Computed values

## OH-terminated amorphous InGaZnO4 (6.9 OH/nm²), reaction O-SnMe(NMe2)2* + H2O → O-SnMe(NMe2)(OH)* + HNMe2 (co-reactant's ligand exchange; following O-H* + SnMe(NMe2)3 → O-SnMe(NMe2)2* + HNMe2; the grafted Sn is bonded to two O of the surface), A = 1.16 nm² per surface cell
r2SCAN+rVV10 results
remark: not checked against measurements; one patch of a glass that a learned potential made
adsorption energy before reaction (negative if bound): -0.95 eV
reaction energy (from the separated reactants to the separated products): -0.33 eV
reaction energy (from the separated reactants to the separated products, at the best site found): -0.51 eV
reaction energy (from the separated reactants to the adsorbed products, before desorption): -0.91 eV
desorption energy of the gaseous product: 0.58 eV

## Zn interstitial in a-AlN, q = +2, E_F = E_g/2 above the VBM, average of the lowest-energy sites of all cells
r2SCAN+rVV10 on r2SCAN geometries results
remark: not checked against measurements; a learned potential made the glass
solution energy (against bulk Zn): 1.51 eV
solution energy (against a free Zn atom): -0.18 eV

## a-In–Ga–Zn–O with cation ratio In:Ga:Zn = 1:2:1, O atom (bonded to 2 In and 1 Ga at 1.81 to 2.11 Å), defect-free quenched configuration #4
LAK on r2SCAN geometries results
remark: such values missed their lab check; a learned potential made the glass
quadrupole coupling C_Q of ¹⁷O: 4.13 MHz

## 4H-SiC(0001) surface functionalized with one OH at each top-layer Si site, Al atom (bonded to 3 C, and to O of the surface) of intact adsorbed AlEt3, surface coverage 1.02 nm⁻²
r2SCAN ΔSCF on r2SCAN+rVV10 geometries results
remark: not checked against measurements; an idealized termination
core-level Al 2p3/2 binding-energy shift (relative to Al bonded to 3 C in gaseous AlEt3): -1.94 eV
initial-state part of the Al 2p3/2 shift (relative to Al bonded to 3 C in gaseous AlEt3): -0.73 eV
final-state (screening) part of the Al 2p3/2 shift (relative to Al bonded to 3 C in gaseous AlEt3): -1.21 eV

## WAs2 (C2/m), r²SCAN geometry, b < c < a setting
HSE06 + Boltzmann transport with a constant relaxation time results
remark: the same calculation in r2SCAN missed its lab check on Hall coefficients for a constant mean free path; a component's sign depends on the scattering that is assumed; so anisotropic that a polycrystal's value can lie far from the mean
ordinary weak-field Hall coefficient at 295 K (negative if electron-like) (averaged over directions): -1.92 ×10⁻¹⁰ m³/C

## decomposition of adsorbed CH3C(C)C(C)CH to adsorbed CH3CC and adsorbed CHCC on the Ru(10-11) surface
RPBE//rev-vdW-DF2 results
activation barrier from the adsorbed reactant: 0.81 eV

## SiH3 adsorbed on Mo(110) with a precoverage of 2.9 (CH3)3CN nm⁻², in-plane cell area 1.75 nm²
rev-vdW-DF2 results
remark: this method missed its lab check on clean surfaces; an adsorbed state may be short-lived; the clean surface's cell may differ in width
change in adsorption energy from the clean surface (positive if weaker): 0.17 eV

## 2H-MoS2 (P63/mmc), substitutional As on the Mo site
DD-RSH-CAM results
remark: this method missed its lab check
highest stable charge: 0.00 e